rhombohedral K3SbTe3 [R3m]; r2SCAN; softest optical mode frequency at q = 0 (negative if unstable): 45.44 cm⁻¹
hexagonal KBeSb [P63/mmc]; r2SCAN; volume per atom: 27.8 Å^3/atom
monoclinic Mg2ZnCd3Se3Te3 [Cm]; PET-MAD-S 1.6 (machine-learned potential); ΔH_f: -0.85 eV atom⁻¹
tetragonal Cs4Li4Te3Se [I4mm]; r²SCAN+D3(BJ); average high-frequency dielectric constant: 4.212; static refractive index n(0) averaged over directions: 2.052; optical birefringence (extraordinary minus ordinary): -0.083